First-principles data

ordered Ga0.2Al0.8P0.6As0.4 (space group Imm2), (100) surface, thickness t = 4.0 Å by PET-MAD-S 1.6 (machine-learned potential) -> surface energy γ 0.7 J m⁻²
ordered Hf0.5Ti0.5Si2 (space group Amm2), (010) surface, thickness t = 7.2 Å by PET-OMAD-S (machine-learned potential) -> surface energy γ 2.0 J m⁻²
zinc-blende GaSb (space group F-43m), (110) surface, 13.2 Å film by rSCAN (remark: doubtful: it includes the strain energy of another functional's geometry) -> surface energy γ 0.5 J m⁻²
Heusler MnNi2Sb (space group Fm-3m), (110) surface, 8.4 Å film by PBEsol -> surface energy γ 1.2 J m⁻²
CeRuPO (space group P4/nmm), (100) surface, thickness t = 6.0 Å by PBEsol -> surface energy γ 1.8 J m⁻²
Cd2HgSeTe2 (space group P3m1), (11-20) surface, 4.5 Å film by r²SCAN -> surface energy γ 0.2 J m⁻²
Ni2Al5 intermetallic (space group R-3m), (11-20) surface, thickness t = 5.6 Å by EAM (force field) -> surface energy γ 1.4 J m⁻²
ordered InP0.4As0.4Sb0.2 (space group I-4m2), (100) surface, thickness t = 8.6 Å by PBE (remark: doubtful: it includes the strain energy of another functional's geometry) -> surface energy γ 0.4 J m⁻²
ordered Hf0.5Ti0.5O2 (space group C2/m), (100) surface, thickness t = 5.0 Å by PET-OMAD-S (machine-learned potential) -> surface energy γ 1.1 J m⁻²
δ′-dititanium nitride, (110) surface, thickness t = 7.3 Å by PBE -> surface energy γ 2.7 J m⁻²
AlBN2 (space group R3m), (11-20) surface, thickness t = 4.3 Å by PBEsol+D3(BJ) (remark: doubtful: it includes the strain energy of another functional's geometry) -> surface energy γ 2.2 J m⁻²
copper thallium selenide (Cu2TlSe2) (space group I4/mmm), (101) surface, thickness t = 7.3 Å by PBEsol -> surface energy γ 0.4 J m⁻²
GaSe (space group P63/mmc), (11-20) surface, 3.8 Å film by PET-MAD-S 1.6 (machine-learned potential) -> surface energy γ 0.1 J m⁻²
hcp Ag (space group P63/mmc), (0001) surface, 4.8 Å film by EAM (force field) -> surface energy γ 0.6 J m⁻²; vs experiment: Ag (Fm-3m): mean surface energy = 1.12 J/m² (at the melting point)
cobalt nickel silicide (CoNiSi2) (space group P2_1), (001) surface, thickness t = 17.9 Å by PBE -> surface energy γ 1.2 J m⁻²
MgZn3O4 (space group Cm), (010) surface, 4.9 Å film by RPBE (remark: doubtful: it includes the strain energy of another functional's geometry) -> surface energy γ 1.1 J m⁻²
lithium carbide (LiC) (space group Immm), (010) surface, thickness t = 9.6 Å by r²SCAN (remark: doubtful: it includes the strain energy of another functional's geometry) -> surface energy γ 0.9 J m⁻²
cesium platinum carbide (Cs2PtC2) (space group P-3m1), (11-20) surface, thickness t = 11.2 Å by PBEsol -> surface energy γ 0.3 J m⁻²
Cd2Zn3S4Se (space group R3m), (11-20) surface, 8.0 Å film by LDA (remark: doubtful: it includes the strain energy of another functional's geometry) -> surface energy γ 0.5 J m⁻²
LaCuOSe (lanthanum copper oxyselenide) (space group P4/nmm), (100) surface, thickness t = 6.0 Å by LAK (remark: doubtful: it includes the strain energy of another functional's geometry) -> surface energy γ 0.8 J m⁻²
YNbO4 (yttrium niobate) (space group P2/c), (001) surface, thickness t = 5.3 Å by LDA (remark: doubtful: it includes the strain energy of another functional's geometry) -> surface energy γ 1.3 J m⁻²
CuGaO2 (space group Pna21), (100) surface, 5.3 Å film by MACE-MPA-0 (machine-learned potential) -> surface energy γ 0.4 J m⁻²
niobium tungsten ruthenium nitride (Nb2WRuN3) (space group Imm2), (100) surface, thickness t = 6.3 Å by PBEsol -> surface energy γ 1.8 J m⁻²
cesium gold copper oxide (Cs2AuCuO2) (space group C2/m), (010) surface, thickness t = 5.8 Å by MACE-MPA-0 (machine-learned potential) -> surface energy γ 0.1 J m⁻²